[r²SCAN] Nb6FePd (I4/mmm, no. 139): shortest Nb–Fe distance = 2.79 Å, shortest Nb–Nb bond length = 2.79 Å, shortest Nb–Pd distance = 2.79 Å
[r²SCAN] Ni4Si (I4/m, no. 87): shortest Ni–Si distance = 2.41 Å
[r²SCAN] Fe2Si3 (P-3m1, no. 164): shortest Fe–Si distance = 2.27 Å
[r²SCAN] Fe3Ni8 (C2/m, no. 12): shortest Fe–Ni distance = 2.46 Å, shortest Ni–Ni bond length = 2.46 Å
[r²SCAN] YPd12B4 (Im-3, no. 204): shortest Pd–B distance = 2.11 Å, shortest Y–Pd distance = 2.90 Å
[r2SCAN+rVV10] TlPbO2Br (P21/m, no. 11): shortest Tl–O distance = 2.21 Å, shortest Pb–O distance = 2.36 Å, shortest Tl–Br distance = 2.65 Å
[r2SCAN+U] Tl2Mn(H2P2O7)2·2H2O (P-1, no. 2): shortest H–O distance = 0.98 Å, shortest P–O distance = 1.50 Å, shortest Mn–O distance = 2.15 Å, shortest Tl–O distance = 2.83 Å
[r2SCAN+rVV10] C16H16F3NO4 (P-1, no. 2): shortest C–H distance = 1.08 Å, shortest C–O distance = 1.21 Å, shortest C–F distance = 1.34 Å, shortest C–N distance = 1.37 Å, shortest C–C bond length = 1.38 Å
[r2SCAN+rVV10] C14H28CuN2O12S2 (P-1, no. 2): shortest H–O distance = 0.98 Å, shortest N–H distance = 1.03 Å, shortest H–C distance = 1.08 Å, shortest C–C bond length = 1.39 Å, shortest O–S distance = 1.47 Å, shortest Cu–O distance = 1.95 Å
[r2SCAN+rVV10] RbPbP (P3m1, no. 156): shortest Pb–P distance = 2.74 Å, shortest Rb–P distance = 3.28 Å
[r²SCAN] Cs2NaAlH6 (R-3m, no. 166): shortest Al–H distance = 1.77 Å, shortest Na–H distance = 2.30 Å, shortest Cs–H distance = 3.05 Å
[r²SCAN] AmTaF7 (P21/m, no. 11): shortest Ta–F distance = 1.93 Å, shortest Am–F distance = 2.48 Å
[r²SCAN] Y6Zn2S (P21/c, no. 14): shortest Y–S distance = 2.71 Å, shortest Y–Zn distance = 2.95 Å
[r²SCAN] Rh3CuIn4 (I4/mmm, no. 139): shortest Rh–In distance = 2.74 Å, shortest Cu–In distance = 2.79 Å
[r²SCAN] Na2TlLaF8 (Pmmm, no. 47): shortest Tl–F distance = 2.26 Å, shortest Na–F distance = 2.36 Å, shortest La–F distance = 2.39 Å
[r²SCAN] YFe4Ga8 (I4/mmm): shortest Fe–Ga distance = 2.53 Å, shortest Y–Ga distance = 2.97 Å